{"compound": "HfO2/SiO2 on Si(110)", "system": "interstitial H (charge -1; 0.3 Å into the amorphous HfO2 from the SiO2/HfO2 interface nearest the channel's lower face; nearest its centre are H at 0.0 Å, Hf at 1.8 Å and O at 2.3 Å) in a stack", "method": "PBEsol on HSE06 geometries", "remark": "atoms' shifts narrowly missed their lab check; one small model of the interface", "initial-state Hf 4f binding-energy shift caused by the defect (one atom 3.4 Å from the defect's centre) [eV]": -0.23, "initial-state O 1s binding-energy shift caused by the defect (one atom 3.5 Å from the defect's centre) [eV]": -0.33, "initial-state O 1s binding-energy shift caused by the defect (one atom 3.6 Å from the defect's centre) [eV]": -0.22, "initial-state Si 2p binding-energy shift caused by the defect (one atom 3.6 Å from the defect's centre) [eV]": -0.19}
{"compound": "all-amorphous HfO2-on-InGaZn4O7 stack", "system": "O vacancy with added 2 H (charge +4; 1.0 Å into the amorphous InGaZn4O7 from the interface; nearest its centre are In at 2.1 Å, H at 2.1 Å and O at 2.3 Å) in a stack", "method": "PBEsol on HSE06 geometries", "remark": "atoms' shifts narrowly missed their lab check; one small model of the interface; includes a wider rearrangement of the stack; the passivant doesn't stay bonded at the defect", "initial-state Hf 4f binding-energy shift caused by the defect (one atom 2.9 Å from the defect's centre) [eV]": 0.05, "initial-state Zn 2p binding-energy shift caused by the defect (one atom 3.0 Å from the defect's centre) [eV]": 1.64, "initial-state O 1s binding-energy shift caused by the defect (one atom 3.0 Å from the defect's centre) [eV]": 0.63, "initial-state O 1s binding-energy shift caused by the defect (one atom 3.1 Å from the defect's centre) [eV]": 0.50, "initial-state O 1s binding-energy shift caused by the defect (one atom 3.2 Å from the defect's centre, the lower in value of 2 sorts there) [eV]": 0.52, "initial-state O 1s binding-energy shift caused by the defect (one atom 3.2 Å from the defect's centre, the higher in value of 2 sorts there) [eV]": 1.08}
{"compound": "amorphous HfO2 on amorphous Al2O3", "system": "interstitial H (charge +1; 1.9 Å into the amorphous Al2O3 from the interface; nearest its centre are H at 0.0 Å, O at 1.0 Å and O at 2.3 Å) in a stack", "method": "PBEsol on HSE06 geometries", "remark": "atoms' shifts narrowly missed their lab check; one small model of the interface", "initial-state Hf 4f binding-energy shift caused by the defect (one atom 3.3 Å from the defect's centre) [eV]": 0.21, "initial-state O 1s binding-energy shift caused by the defect (one atom 3.4 Å from the defect's centre) [eV]": 0.16}